Relaxed structures from a DFT study of the gas-phase abstraction Ni(Me-amd)2 + CH3 → Ni(CH3NC(CH3)NCH2)(Me-amd) + CH4; Me-amd: N,N'-dimethylacetamidinate

They can include metastable forms and fragments. Learned potentials proposed many of the starting structures.

A free molecule (8 C, 17 H, 4 N and 1 Ni atoms, doublet), relaxed in ωB97X-D3(BJ):
30
pbc="F F F"
Ni -0.255 -0.128 0.098
C -1.019 -0.385 1.926
H -0.623 -1.313 2.351
H -0.814 0.549 2.47
N -2.056 -0.49 1.088
C -2.56 0.739 0.616
C -4.018 0.997 0.856
H -4.591 0.149 0.452
H -4.375 1.928 0.399
H -4.206 1.026 1.94
N -1.699 1.442 -0.017
C -1.959 2.717 -0.65
H -2.953 3.135 -0.423
H -1.194 3.437 -0.323
H -1.862 2.61 -1.741
C 2.658 1.333 -0.486
H 3.135 1.37 -1.485
H 2.186 2.313 -0.319
H 3.473 1.236 0.26
N 1.659 0.302 -0.372
C 1.946 -0.984 -0.541
C 3.335 -1.462 -0.89
H 3.686 -0.966 -1.808
H 4.037 -1.189 -0.086
H 3.377 -2.548 -1.039
N 0.897 -1.768 -0.359
C 0.953 -3.205 -0.461
H -0.046 -3.615 -0.243
H 1.655 -3.669 0.259
H 1.232 -3.561 -1.472

A free molecule (8 C, 17 H, 4 N and 1 Ni atoms, quartet), relaxed in ωB97X-D3(BJ):
30
pbc="F F F"
Ni -0.355 -0.372 -0.372
C -0.883 0.403 2.74
H 0.025 -0.067 3.119
H -1.566 0.908 3.43
N -1.125 0.342 1.425
C -2.177 0.869 0.781
C -3.255 1.639 1.482
H -3.735 1.01 2.25
H -4.027 1.995 0.788
H -2.822 2.51 2.003
N -2.106 0.615 -0.533
C -3.075 1.112 -1.478
H -4.098 0.743 -1.275
H -3.116 2.217 -1.505
H -2.801 0.771 -2.487
C 2.314 1.493 -1.077
H 2.956 1.455 -1.977
H 1.644 2.357 -1.193
H 2.964 1.698 -0.205
N 1.514 0.303 -0.915
C 2.01 -0.91 -0.761
C 3.473 -1.263 -0.802
H 4.091 -0.418 -1.129
H 3.806 -1.575 0.201
H 3.641 -2.113 -1.48
N 1.055 -1.813 -0.528
C 1.359 -3.184 -0.195
H 0.421 -3.737 -0.045
H 1.95 -3.283 0.736
H 1.916 -3.703 -0.998

The reactants' complex (9 C, 21 H, 4 N and 1 Ni atoms, doublet), relaxed in ωB97X-D3(BJ):
35
pbc="F F F"
Ni -0.144 -0.159 0.293
C -1.556 -0.003 2.338
H -1.383 -0.966 1.795
H -0.607 0.593 2.296
H -1.694 -0.286 3.392
N -2.689 0.715 1.841
C -2.601 1.159 0.629
C -3.789 1.927 0.094
H -4.191 1.461 -0.819
H -3.512 2.963 -0.158
H -4.568 1.944 0.865
N -1.496 1.009 -0.166
C -1.544 1.473 -1.542
H -2.254 0.899 -2.166
H -1.823 2.537 -1.61
H -0.546 1.362 -1.988
C 1.654 -2.515 1.263
H 2.628 -2.611 1.774
H 0.88 -2.81 1.988
H 1.635 -3.253 0.437
N 1.403 -1.165 0.825
C 2.252 -0.48 0.045
C 3.68 -0.908 -0.168
H 3.703 -1.846 -0.746
H 4.169 -1.103 0.797
H 4.256 -0.15 -0.712
N 1.664 0.555 -0.502
C 2.323 1.492 -1.382
H 2.566 1.055 -2.369
H 1.655 2.349 -1.556
H 3.257 1.895 -0.951
C -0.765 -1.593 -0.811
H -0.021 -1.663 -1.616
H -1.763 -1.363 -1.203
H -0.781 -2.512 -0.208
